Simulation summary

At the r²SCAN level, ordered PtSe0.5S0.5 (P-4m2) shows a modulus of rigidity (G) of 30 GPa and a modulus of elasticity in tension of 82 GPa. At the r²SCAN level, Sc3Mg7N2 (P-3m1) shows a modulus of rigidity (G) of 36 GPa and a modulus of elasticity in tension of 91 GPa. According to r²SCAN, MnNiSn (F-43m) has a modulus of rigidity (G) of 44 GPa and a modulus of elasticity in tension of 115 GPa. According to r²SCAN, TbScSe2 (C2/m) has a modulus of rigidity (G) of 38 GPa and a modulus of elasticity in tension of 98 GPa. At the r²SCAN level, Cu4CdSn (F-43m) shows a modulus of rigidity (G) of 53 GPa and a modulus of elasticity in tension of 139 GPa. At the r²SCAN level, ScHfCu (I4mm) shows a modulus of rigidity (G) of 44 GPa and a modulus of elasticity in tension of 114 GPa. At the r²SCAN+U level, KDy2CuO4 (P2/m) shows a modulus of rigidity (G) of 46 GPa and a modulus of elasticity in tension of 118 GPa. At the r²SCAN level, AlGe (Pbca) shows a modulus of rigidity (G) of 50 GPa and a modulus of elasticity in tension of 121 GPa. According to r²SCAN+U, K2Cu3(SeO3)4 (C2/m) has a modulus of rigidity (G) of 27 GPa and a modulus of elasticity in tension of 70 GPa. At the r²SCAN level, Fe2Pd6Cu (Fmmm) shows a modulus of rigidity (G) of 54 GPa and a modulus of elasticity in tension of 147 GPa. At the GGA-PBEsol level, HfTiCuGa2Al3 (Pmm2) shows a modulus of rigidity (G) of 81 GPa and a modulus of elasticity in tension of 198 GPa. At the r²SCAN level, Al2B5 (C2/m) shows a modulus of rigidity (G) of 111 GPa and a modulus of elasticity in tension of 275 GPa. According to r²SCAN, Na2Hf3S6 (C2/m) has a modulus of rigidity (G) of 34 GPa and a modulus of elasticity in tension of 84 GPa. According to r²SCAN+U, Cs3NiO3 (P21/c) has a modulus of rigidity (G) of 11 GPa and a modulus of elasticity in tension of 29 GPa. According to r²SCAN+U, Fe5Ti2WO12 (P1) has a modulus of rigidity (G) of 67 GPa and a modulus of elasticity in tension of 179 GPa. At the r²SCAN+rVV10 level, Ag2CdSiTe3S (Cm) shows a modulus of rigidity (G) of 14 GPa and a modulus of elasticity in tension of 39 GPa.